## hydroxylated m-ZrO2(-111) at a bridging OH coverage of 4.5 nm⁻², surface Zr atom (bonded to 6 O, and to N of the adsorbate; 1.2 Å below the adsorbate-free surface's top heavy atom) beside intact adsorbed SiMe3(NHSiMe3), coverage = 0.75/nm2
r2SCAN ΔSCF on r2SCAN+rVV10 geometries results
remark: its lab check passed, but had no case like this; its calibration, in a metal, may not carry over; a bond of the surface opens; less sure for a transition metal in a compound
core-level Zr 3d5/2 binding energy (from the vacuum level of the adsorbate-free surface, calibrated to one measured line): 186.35 eV